MS-B86bl run on ordered Sc₀.₄In₀.₆N (space group #44) finished: calculated electronic band gap = 1.07 eV
MS0 run on LaRh2Si2P (space group I4/mmm) finished: calculated electronic band gap = 0.00 eV
HSE06 run on ordered Ba₀.₂₅Ca₀.₇₅Ge₂ (space group #155), -3% uniaxial strain along [0001] finished: calculated electronic band gap = 0.00 eV
SOGGA11 run on TiGe₂ (space group #139) finished: calculated electronic band gap = 0.00 eV [measured: TiGe2 (Fddd): band gap 0 eV (metallic, no gap)]
HSE06 run on ZrO₂ (space group #137) finished: calculated electronic band gap = 5.69 eV [measured: band gap 5.8 eV (tetragonal)]
HSE06 run on TaMg₄PN₆ (space group #8) finished: calculated electronic band gap = 3.91 eV
HSE06 run on Ge₇C (space group #8), on the lattice of Si7C finished: calculated electronic band gap = 0.00 eV
HLE16 run on HgSrKAs (space group #216) finished: calculated electronic band gap = 1.35 eV
HSE06 run on cubic BaFeO3 (space group Pm-3m), +1.2% biaxial strain in the (111) plane finished: calculated electronic band gap = 0.00 eV
LDA run on AlCu₂La (space group #166) finished: calculated electronic band gap = 0.00 eV
HSE06 run on ordered Ba₀.₅Sr₀.₅SbO₂Cl (space group #38) finished: calculated electronic band gap = 4.07 eV
GFN1-xTB (tight binding) run on TiSi3C4 (space group Amm2), +2% biaxial strain in the (001) plane, other dimensions held finished: calculated electronic band gap = 0.97 eV
GW (G₀W₀@r2SCAN) run on CaO2 (space group C2/c) finished: calculated electronic band gap = 6.26 eV
HSE06 run on YScPdZn (space group Amm2) finished: calculated electronic band gap = 0.00 eV
r²SCAN run on ZnCd3SSeTe2 (space group Cm) finished: calculated electronic band gap = 0.99 eV
HSE03 run on ordered SbSeBr₀.₇₅Cl₀.₂₅ (space group #156) finished: calculated electronic band gap = 1.30 eV
HSE06 run on cubic CdS (space group #216) finished: calculated electronic band gap = 1.90 eV [measured: band gap 2.42 eV (sphalerite, 298 K)]
r2SCAN+rVV10 run on ZnMoNbTi (space group #99), -3% uniaxial strain along [001] finished: calculated electronic band gap = 0.00 eV
DD-PBE0+SOC run on ordered CsNa₀.₅Li₀.₅Te₀.₅Se₀.₅ (space group #24) finished: calculated electronic band gap = 3.45 eV
HSE06 run on CdAlSbTe (space group R3m) finished: calculated electronic band gap = 1.69 eV
SCAN run on PdTa (space group #129), +1.6% uniaxial strain along [100] finished: calculated electronic band gap = 0.00 eV
HSE06 run on Co₆N (space group #162) finished: calculated electronic band gap = 0.00 eV
HSE06 run on wurtzite-stannite HgCu₂SiS₄ finished: calculated electronic band gap = 1.68 eV
r²SCAN run on MgZn3Se2Te2 (space group P3m1), -3.6% biaxial strain in the (0001) plane finished: calculated electronic band gap = 1.12 eV
HSE06 run on Ni4In7Sn (space group P-43m) finished: calculated electronic band gap = 0.00 eV
PBEsol+D4 run on In₃AuAs₂Te₂ (space group #115), at 4 GPa finished: calculated electronic band gap = 0.00 eV
HSE06 run on PdAuTi₆ (space group #200) finished: calculated electronic band gap = 0.00 eV
rVV10 run on BiSb₃S₄Te₂ (space group #8), +2% uniaxial strain along [010] finished: calculated electronic band gap = 0.49 eV
HSE06 run on Ba4SSe3 (space group Cmmm), +1.2% biaxial strain in the (100) plane finished: calculated electronic band gap = 2.87 eV
HISS run on AlGa₂ZnCa (space group #119) finished: calculated electronic band gap = 0.00 eV
PBEsol run on AlInSe2 (space group Cm) finished: calculated electronic band gap = 0.00 eV
HSE06 run on AlIn₄N₂As₃ (space group #160), on the lattice of Ga4AlN2As3 finished: calculated electronic band gap = 0.00 eV